First-principles data

single oxygen vacancy near the interface between (100)-oriented orthorhombic Hf0.5Zr0.5O2 and the amorphous Al2O3 beneath it, interface 2, depth 2.9 Å into a-Al2O3, 3 aluminum neighbors / TASK (remark: one site in one model; a lower structure may be missing; the same calculation in HSE06 missed its lab check) / transition level above valence band of orthorhombic Hf0.5Zr0.5O2 (+2/0) 4.81 eV
interstitial O near the interface of orthorhombic Hf0.5Zr0.5O2(100) on amorphous SiO2, 4.8 Å into the amorphous SiO2 from interface 1, bonded to 2 Si at charge 0, bonded to 2 Si at charge -2 / HISS (remark: one site in one model; a metastable level in HSE06; the defect moves or rebonds away from this site; its depth differs with its charge; the same calculation in HSE06 missed its lab check) / transition level above valence band of orthorhombic Hf0.5Zr0.5O2 (0/-1) 4.09 eV / transition level above valence band of orthorhombic Hf0.5Zr0.5O2 (-1/-2) 3.73 eV